compound, space group, system, method, remark, result
Hf3S3Se2Te, Cm, "isolated sheet, 2L", r²SCAN-L, doubtful, electron affinity 4.83 eV
ordered GaP0.5As0.5, P1, "neutral arsenic vacancy defect (site 1 of 4), 32 atoms per supercell, pure elements as reference", r²SCAN+D4, -, formation energy 3.89 eV
Ge3Te4, R-3m, "isolated sheet, 2L", LDA, doubtful, cleavage energy 0.36 J/m²
ordered AlP0.125As0.625Sb0.25, Cm, -, HSE06, -, lattice constant a 7.073 Å; lattice constant b 4.083 Å; lattice constant c 26.84 Å
Ti4CuTe8, F-43m, -, PBEsol, -, density of states within about 0.4 eV of the Fermi level 0.709 states/eV per atom
SnO2, P-3m1, "sheet, 2 layers", LDA, doubtful, hole mass (harmonic mean over directions) 4.012 m_e
Nb5Te4, I4/m, "niobium-site gallium (12-fold site), 1/25 substitution", r2SCAN, -, substitution energy -0.36 eV
Ti3Te2, I4/mmm, "isolated sheet, 2L", r²SCAN+D3(BJ), -, cleavage energy 0.65 J/m²
ordered CdS0.4Se0.6(11-20) surface, R3m, film thickness 4.2 Å, r2SCAN, -, surface energy 0.33 J/m²
rhombohedral bismuth ferrite, R3c, "bismuth-site lithium, 1/8 substitution", optB88-vdW, doubtful: it includes the strain energy of another functional's geometry, substitution energy -0.62 eV
cubic zinc sulfide, -, "zinc-site rhodium, x_Rh = 12.5%", TM, -, theoretical gap between filled and empty levels 0.054 eV
Ta10Ge7, P-31m, "(10-11) surface, 8.4 Å film", r²SCAN-L, doubtful: it includes the strain energy of another functional's geometry, surface energy 1.69 J/m²